Simulation summary

formula; space group; functional; result
GdMg2; Fd-3m; DFT (r2SCAN); "elastic constant C11 67.4 GPa; elastic constant C12 29.9 GPa; elastic constant C44 27.3 GPa"
U2SeS; R-3m; DFT (r2SCAN); "U 6d projected DOS at the Fermi level (states/eV per U atom) 0.30; U 5f projected DOS at the Fermi level (states/eV per U atom) 0.77; Se 4p projected DOS at the Fermi level (states/eV per Se atom) 0.036; S 3p projected DOS at the Fermi level (states/eV per S atom) 0.039"
CrAl2; Pnma; DFT (r2SCAN); V/N 15 Å³ per atom
C20H22N2O10S2Zn; C2/m; r²SCAN+rVV10; "mean atoms-in-molecules (AIM) basin volume for N 13.0 Å^3; mean atoms-in-molecules (AIM) basin volume for H 4.7 Å^3; mean atoms-in-molecules (AIM) basin volume for Zn 9.0 Å^3; mean atoms-in-molecules (AIM) basin volume for C 10.2 Å^3; mean atoms-in-molecules (AIM) basin volume for O 17.8 Å^3; mean atoms-in-molecules (AIM) basin volume for S 5.0 Å^3"